PET-OMat-S (machine-learned potential) run on martensitic NbCo2Sn, neutral Co vacancy (site 1 of 2), 32-atom supercell, referenced to the pure elements finished: formation energy = 0.21 eV
OFR2 run on hexagonal Sc5Sn3 (space group P6_3/mcm, No. 193), neutral interstitial H atom, 32-atom host supercell, Sn-rich regime (remark: doubtful: it includes the strain energy of another functional's geometry) finished: formation energy = -0.74 eV
HSE06 run on orthorhombic Cs2Pd2CoS4 (space group Fmmm, No. 69), neutral Co vacancy, 36-atom supercell, referenced to the pure elements (remark: doubtful: it includes the strain energy of another functional's geometry) finished: formation energy = 2.64 eV
BEEF-vdW run on monoclinic InGa7P7As (space group Cm, No. 8), neutral native As interstitial, 32-atom supercell, referenced to the pure elements (remark: doubtful: it includes the strain energy of another functional's geometry) finished: formation energy = 4.33 eV
r2SCAN run on cubic LaYAuZn (space group F-43m, No. 216), neutral La-on-Au antisite defect, 32-atom supercell, referenced to the pure elements finished: formation energy = 2.40 eV
r2SCAN+SOC run on RhPtPdSn (space group Pmmm), neutral Pt-on-Sn antisite, 32-atom cell, from the pure elements (remark: doubtful: it includes the strain energy of another functional's geometry) finished: formation energy = 1.99 eV
PET-OMat-S (machine-learned potential) run on tetragonal Fe5GaAl2 (space group I4/mmm, No. 139), neutral Fe vacancy (next to 8 Fe), 32-atom supercell, referenced to the pure elements finished: formation energy = 1.61 eV
HSE06 run on Na2PdO3 (space group C2/m), neutral Pd vacancy, 36-atom cell, from the pure elements (remark: doubtful: it includes the strain energy of another functional's geometry) finished: formation energy = 6.86 eV
PBEsol run on BaCaSb (space group P4/nmm), neutral Sb vacancy, 24-atom cell, from the pure elements finished: formation energy = 3.41 eV
r2SCAN run on tetragonal La2Y2Sn2O (space group I4/mmm, No. 139), neutral native O interstitial, 35-atom supercell, referenced to the pure elements finished: formation energy = -5.10 eV
r2SCAN+D3(BJ) run on cubic Ti6Ga2O (space group Fm-3m, No. 225), neutral Ga vacancy, 36-atom supercell, referenced to the pure elements finished: formation energy = 4.67 eV
LAK run on tetragonal Cs2AsBr5 (space group I4mm, No. 107), neutral Cs vacancy, 32-atom supercell, referenced to the pure elements (remark: doubtful: it includes the strain energy of another functional's geometry) finished: formation energy = 5.08 eV